DFT results

ordered Mg0.5Zn0.5O (space group No. 6), Cu substituting for Mg (Cu_{Mg}) (site 3 of 3), 1-in-6 replacement | DFT (r2SCAN) | substitutional energy: 5.05 eV
Ca2 Li1 Tl1 (space group No. 225), Ge substituting for Tl (Ge_{Tl}), 1-in-8 replacement | DFT-PBEsol | substitutional energy: -0.41 eV
CuZnO2 (space group P3m1), N substituting for O (site 2 of 6), 1 in 18 | DFT (r2SCAN) | substitutional energy: 4.14 eV
AlBN2 (space group P-4m2), Pb substituting for Al, 1 in 8 | DFT (r2SCAN) (remark: doubtful) | substitutional energy: 9.21 eV
Al1 Bi2 Fe1 O6 (space group No. 146), Pb substituting for Bi (Pb_{Bi}) (site 1 of 2), 1-in-8 replacement | PW91 (remark: doubtful: it includes the strain energy of another functional's geometry) | substitutional energy: 0.69 eV
Cu2S (copper(I) sulfide) (space group No. 141), P substituting for S (P_{S}), biaxial ε_∥ = +0.75% on (001), doping level 1/8 | DFT-PBEsol | substitutional energy: 0.78 eV
Ag2 Al1 Mg1 (space group No. 225), Au substituting for Ag (Au_{Ag}), 1-in-16 replacement | DFT-PBEsol (remark: doubtful: it includes the strain energy of another functional's geometry) | substitutional energy: -0.67 eV
zinc-blende AlP (space group F-43m), Sn substituting for Al, 1 in 27 | DFT-PBE | substitutional energy: 1.95 eV
ordered Mg0.75Zn0.25O (space group No. 10), Ga substituting for Zn (Ga_{Zn}), 1-in-4 replacement | DFT-PBE | substitutional energy: 1.24 eV
ordered Hg0.25Zn0.75S (space group No. 115), Sb substituting for Hg (Sb_{Hg}), at a (001) biaxial strain of +1.2% (ordered structure's axes), site fraction 1/4 | DFT-PBE (remark: doubtful: it includes the strain energy of another functional's geometry) | substitutional energy: 1.71 eV
Au1 Ge2 Sb1 Te5 (space group No. 156), Al substituting for Ge (Al_{Ge}) (site 1 of 2), 1-in-8 replacement | PET-OMat-S (machine-learned potential) (remark: doubtful: it includes the strain energy of another functional's geometry) | substitutional energy: -0.49 eV
MoN (molybdenum mononitride) (space group No. 194), Ti substituting for Mo (Ti_{Mo}) (site 1 of 2), 1-in-16 replacement | PET-OMAD-S (machine-learned potential) | substitutional energy: -3.12 eV
LaBN2 (space group P-1), C substituting for N (site 5 of 6), 1 in 12 | DFT-PBEsol | substitutional energy: 4.18 eV
vacancy-ordered double perovskite rubidium hexabromostannate (space group No. 225), Ba substituting for Rb (Ba_{Rb}), 1-in-8 replacement | optB88-vdW (remark: doubtful: it includes the strain energy of another functional's geometry) | substitutional energy: -2.12 eV
ordered Mg0.5Cd0.5Cl2 (space group No. 12), Li substituting for Cd (Li_{Cd}), 1-in-6 replacement | MACE-MPA-0+D3(BJ) (machine-learned potential) | substitutional energy: -0.88 eV
beta-quartz beryllium fluoride, Ga substituting for Be (Ga_{Be}), 1-in-9 replacement | DFT-PBE (remark: doubtful: it includes the strain energy of another functional's geometry) | substitutional energy: 4.61 eV
rock-salt LiCl (space group Fm-3m), S substituting for Cl, 1 in 27 | PBE+D3 (remark: doubtful: it includes the strain energy of another functional's geometry) | substitutional energy: 3.51 eV
C4 Ti3 W1 (space group No. 166), Hf substituting for Ti (Hf_{Ti}) (site 2 of 2), 1-in-12 replacement | DFT (LDA) (remark: doubtful: it includes the strain energy of another functional's geometry) | substitutional energy: 0.21 eV
Hg2SeTe (space group R3m), Cu substituting for Hg (next to 3 Se and 1 Te), 1 in 14 | MACE-MPA-0+D3(BJ) (machine-learned potential) | substitutional energy: 0.23 eV
GePtS2Se2, I substituting for Se in a sheet, 1 in 12 | DFT (r2SCAN) (remark: doubtful: it includes the strain energy of another functional's geometry) | substitutional energy: 0.90 eV
ordered Ba0.75Sr0.25Si2 (space group No. 12), In substituting for Si (In_{Si}) (site 3 of 4), 1-in-24 replacement | PBE+D3 (remark: doubtful: it includes the strain energy of another functional's geometry) | substitutional energy: 0.28 eV
Mg1 S3 Zn2 (space group No. 156), Sn substituting for Zn (Sn_{Zn}) (site 1 of 2), +1% (0001) biaxial strain ({111} of the parent cubic lattice), 1 out of 8 replaced | PET-OMAD-S (machine-learned potential) | substitutional energy: 1.96 eV
Se4 Ti3 (space group No. 176), S substituting for Se (S_{Se}) (4-fold site), 1-in-16 replacement | BLYP (remark: doubtful: it includes the strain energy of another functional's geometry) | substitutional energy: -0.48 eV
ordered Zr0.5Ti0.5H (space group No. 47), Mn substituting for Ti (Mn_{Ti}), 1-in-8 replacement | DFT-PBE (remark: doubtful: it includes the strain energy of another functional's geometry) | substitutional energy: 1.02 eV
ordered W0.5Mo0.5O3 (space group No. 129), F substituting for O (F_{O}) (next to 1 W), 1-in-24 replacement | optB88-vdW (remark: doubtful: it includes the strain energy of another functional's geometry) | substitutional energy: -1.41 eV
ordered HgS0.5Te0.5 (space group No. 160), Au substituting for Hg (Au_{Hg}) (next to 3 S and 1 Te), 1-in-14 replacement | PET-MAD-S 1.6 (machine-learned potential) | substitutional energy: 0.84 eV
F6 Li1 Pt1 (space group No. 148), Sb substituting for Pt (Sb_{Pt}), 1-in-4 replacement | PW91 (remark: doubtful: it includes the strain energy of another functional's geometry) | substitutional energy: -6.39 eV
ordered Al1.5Ga0.5O3 (space group No. 146), Pb substituting for Al (Pb_{Al}) (site 2 of 3), 1-in-12 replacement | vdW-DF-cx (remark: doubtful: it includes the strain energy of another functional's geometry) | substitutional energy: 8.31 eV
Ge5Si7 (space group P1), Al substituting for Ge (site 5 of 5), 1 in 10 | DFT-PBEsol (remark: doubtful: it includes the strain energy of another functional's geometry) | substitutional energy: 0.82 eV
ordered HgS0.5Se0.5 (space group No. 156), Al substituting for Hg (Al_{Hg}) (site 3 of 6), 1-in-18 replacement | DFT-PBE (remark: doubtful: it includes the strain energy of another functional's geometry) | substitutional energy: -1.76 eV
LaB6 (space group Pm-3m), Ca substituting for La, 1 in 8 | DFT (r2SCAN) | substitutional energy: 1.12 eV
S2 Se3 Te1 Zn6 (space group No. 156), P substituting for Se (P_{Se}) (site 1 of 3), 1-in-9 replacement | DFT-PBEsol | substitutional energy: 1.58 eV